First-principles data

Cd₂TeS in I4̄2d / r²SCAN and r²SCAN+rVV10 / largest component of the Pockels tensor 4.74 pm/V / largest EO figure of merit n³r 80.6 pm/V / maximum electro-optic figure of merit n³r/ε (ε along the field) 7.96 pm/V
LiClO₄·3H₂O in P6₃mc / r²SCAN+rVV10 and r²SCAN / conduction-band Fröhlich electron–phonon coupling constant 3.07 / conduction-band polaron binding energy 217 meV / electron-polaron mass m_pol 1.1 m_e / Fröhlich polaron coupling constant for holes 16.2 / ⟨ħω_LO⟩ 68 meV
BaLaGaO₄ in P2₁2₁2₁ / r²SCAN (remark: signs depend on the cell's orientation) / piezoelectric tensor component e14 0.00 C/m2 / piezoelectric tensor component e25 -0.07 C/m2 / piezoelectric tensor component e36 0.09 C/m2
Sr₆Fe(CN₂)₂N₃ in P2₁2₁2 / r²SCAN and PBEsol+U (remark: signs depend on the cell's orientation) / piezoelectric tensor component e14 -0.42 C/m2 / piezoelectric tensor component e25 -0.34 C/m2 / piezoelectric tensor component e36 -0.31 C/m2